Calculated properties

| crystal | space group | functional | result |
|---|---|---|---|
| C₁₆H₂₀Cl₂NiO₁₀ | P1̄ | r²SCAN+rVV10 | mean Bader basin volume V_Bader of Ni 8.8 Å³; mean Bader basin volume V_Bader of H 4.5 Å³; mean Bader basin volume V_Bader of C 9.4 Å³; mean Bader basin volume V_Bader of O 15.0 Å³; mean Bader basin volume V_Bader of Cl 31.3 Å³ |
| K₃IO₅ | P4/nmm | DFT (r2SCAN) | energy offset between the first and second valence bands 0.03 eV |
| RbCaBrCl2 | P4mm | hybrid DFT (HSE06) | theoretical min. direct gap 6.19 eV; theoretical band-gap energy (incl. SOC) 5.84 eV; theoretical minimum direct band gap with spin-orbit coupling 6.07 eV |
| Ba₂IrPtGe | P4/nmm | DFT (r2SCAN) | volume-specific absorption cross-section σ_abs/V of a small sphere in H₂O (400–700 nm) 13 μm²/μm³; volume-specific absorption cross-section σ_abs/V of a small sphere in H₂O (700–1350 nm) 7.9 μm²/μm³ |